formula  symmetry  case  observed  method  remark  result
gamma TiAl  -  -  -  HISS  -  volume 15.9 Å³ per atom
TiSiC₂  No. 8  -  -  r²SCAN-L  -  calculated band-gap energy 1.21 eV
BaAuGe₃  No. 107  -  -  DFT (r2SCAN)  -  ρ × λ parallel to the c axis 69.17 10⁻¹⁶ Ω m²
Ga₄AlAs₅  No. 82  -  -  PET-OMAD-S (machine-learned potential)  -  volume 22.8 Å³ per atom
Sc₂O₂S  No. 164  -  -  DFT (PBEsol)  without LO-TO splitting  highest-frequency Γ mode without LO–TO splitting 506 cm^-1
ZrSi₄C₂Ge₃  No. 44  -  -  DFT (PBEsol)  -  calculated band-gap energy 0.00 eV
CaGa2S2Se2  Cccm  -  -  DFT (r2SCAN)  -  calculated band-gap energy 2.56 eV
Zn₂GeSiN₄  No. 121  -1% uniaxial deformation along [001]  -  DFT (PBEsol)  -  lowest zone-center optical phonon frequency (negative if imaginary) 182.0 cm^-1
MoRu₂Ni  No. 187  at 1.5 gigapascals  -  WC  -  volume 13.2 Å³ per atom
MgWO₄  No. 88  -  MgWO4 (P2/c): density 6.89 g/cm³  DFT (r2SCAN)  -  crystal density 6.898 g/cm^3; average nearest-neighbor distance ⟨dNN⟩ 1.864 Å; a 4.937 Å; c 10.75 Å; avg. distance from Mg to its 8 NNs 2.259 Å
NbCo₃Al₂  No. 123  at 20 gigapascals  -  hybrid DFT (HSE06)  without LO-TO splitting  highest-frequency Γ mode without LO–TO splitting 450 cm^-1
CdHgZn₄S₆  No. 156  -  -  DFT (PBEsol)  doubtful  ⟨ε∞⟩ 6.795; static refractive index n(0) averaged over directions 2.607
LiCa2PO  P4/mmm  -  -  DFT (PBEsol)  -  CBM effective mass 0.18 m0
Ca₂HfSe₄  No. 139  -  -  hybrid DFT (HSE06)  -  calculated band-gap energy 0.53 eV
Sn₄CGe₃  No. 115  -  -  HSEsol+SOC  -  calculated band-gap energy 0.00 eV
BaCaOSe  No. 186  -  -  BEEF-vdW  -  volume 28.6 Å³ per atom